{"formula": "Ti2TaNbC2", "sg": "P3m1", "xc": "HSEsol", "density of states within about 0.4 eV of the Fermi energy [states/eV per atom]": 0.518}